DFT results

| compound | case | functional | remark | result |
|---|---|---|---|---|
| Be and Ti co-doped wurtzite GaN (16.7% and 16.7% of cation sites, respectively) | fully relaxed, single Ga₃₂Be₈Ti₈N₄₈ SQS | r2SCAN+rVV10 | - | mean Born effective charge of N, ⊥ c -2.72 e; mean Born dynamical charge of N along [0001] or [001] (c axis) -2.90 e |
| porous organosilicate glass (SiCOH) with two methyl groups to three Si (modelled as Si27C18O45H54) | reaction Si-O + HF → Si-F + H-O of one molecule with one Si-O bond, at one 1.63 Å bond picked for a low product, with the attacked Si bonded to 3 O and 1 C, and the leaving O to 2 Si at an angle of 138° to the bond | rev-vdW-DF2 on r2SCAN+rVV10 geometries | the same calculation in r2SCAN+rVV10 missed its lab check on reaction energies; the glass is a bond-switching model | ΔEr with respect to the isolated gas molecule and the empty glass host (exothermic if < 0) -0.63 eV |